compound  case  functional  remark  passivation reaction energy (negative if exothermic) exchanging atoms with N2 molecules and O2 molecules (Fermi level at mid-gap of monoclinic HfO2) [eV]
O vacancy with 2 N in place of 2 O beside it near the interface of monoclinic HfO2(001) on amorphous SiO2  0.7 Å into the monoclinic HfO2 from interface 1  HISS  one site in one model; not checked against measurements  8.27